* amorphous ternary oxide containing indium and gallium in a mole ratio of 3 to 1, O atom (bonded to 2 In and 1 Ga at 1.86 to 2.20 Å), non-defective cell, melt-quench realization 7: r2SCAN with semicore states (remark: such values missed their lab check; a learned potential made the glass) ¹⁷O C_Q 5.47 MHz
* (111) surface of nickel carrying 1.2 F per nm² on the terrace, etch step *Ni + *F → NiF(g) (the Ni is an adatom, and takes F from the terrace), lateral cell area of 0.83 nm²: r2SCAN+rVV10 transition-state Bader charge of the reacting F atom -0.73 e